Crystal	Case	Theory	Remark	log10(θ) at adsorption-desorption equilibrium for the intact molecule, 250 °C, reactions ignored
methylated amorphous SiO2 (a model of SiOCH), with 2.8 Si-CH3 and 1.4 OH per nm²	N,N-dimethylaniline adsorbed, 1.45 nm² cell, gas at 10 Pa	transition-state theory on HSE06-D3(BJ)//r2SCAN+rVV10	not checked against measurements; one patch of a glass that a learned potential made; the slab may have a lower form	-5.5
NH₂/NH-terminated amorphous Si₃N₄ (4.3 NH₂/nm², 4.3 NH/nm²)	tricarbonyl(trimethylenemethane)ruthenium adsorbed on a full inhibitor layer of benzotriazole (bound by benzotriazole + NH2* → C6H4N3* + NH3; 3.4 per nm²), 1.16 nm² cell, gas at 10 Pa	transition-state theory on optB88-vdW//r2SCAN+rVV10	not checked against measurements; one patch of a glass that a learned potential made; the slab has a lower form; with estimated vibrations	-6.9
clean (0001) surface of ruthenium	(cyclopentadienyl)tris(dimethylamido)hafnium adsorbed on a full inhibitor layer of methanesulfonic acid (bound by MeSO3H → CH3SO3* + ½ H2; 5.7 per nm²), less one molecule per cell,, 1.57 nm² cell, gas at 10 Pa	transition-state theory on optB88-vdW//r2SCAN+rVV10	not checked against measurements; with estimated vibrations	-7.7
bare W(110)	isopropoxodimethylaluminium adsorbed on a full inhibitor layer of bis(dimethylamino)dimethylsilane (bound by SiMe2(NMe2)2 → SiC4H12N* + C2H6N*; 1.3 per nm²), 1.48 nm² cell, gas at 10 Pa	transition-state theory on rev-vdW-DF2//r2SCAN+rVV10	not checked against measurements; with estimated vibrations	-9.5